r2SCAN gives substitutional Ru on Al sites at the NiAl(110)/3C-SiC(111) interface (Si-terminated SiC) (most stable solute position, Γ = 1/1.16 atoms/nm², 10:14 interface supercell, twisted by 10.9°, SiC lattice strained 1.4% and -0.6%) (remark: an idealized interface, with no sites tried inside the SiC) a shortest Ru-Si distance from the solute of 2.37 Å, a shortest Ru-C distance from the solute of 2.41 Å, a shortest Ru-Ni distance from the solute of 2.48 Å, a shortest Ru-Al distance from the solute of 2.63 Å, a Bader charge of the Ru solute of -0.69 e and a Hirshfeld magnetic moment of the Ru solute of 0.00 μB.